Simulation summary

Task: estimate the transition-state theory on ωB97M-V//r²SCAN+rVV10 result for the reaction O-H* + AlMe2(OiPr) → O-AlMe2* + iPrOH (AlMe2(OiPr) = isopropoxodimethylaluminium) at a full inhibitor layer of (dimethylamino)trimethylsilane (bound by SiMe3(NMe2) + H* → SiC3H9* + C2H7N; 2.8 per nm²), less one molecule per cell, on amorphous SiO2 with 4.1 OH per nm² (1.45 nm² cell, gas at 10 Pa) (remark: not checked against measurements; one patch of a glass that a learned potential made; the slab has a lower form; with estimated vibrations).
Answer: Arrhenius activation energy of desorption of the gaseous product (250 °C) 0.61 eV and log10 of the rate constant of desorption of the gaseous product in s⁻¹ (250 °C) 11.1